Formula  Symmetry  Method  min. optical phonon freq. at Γ (imag. as negative) [1/cm]
TaHfSi  Fmmm  PET-OMAD-S (machine-learned potential)  102.6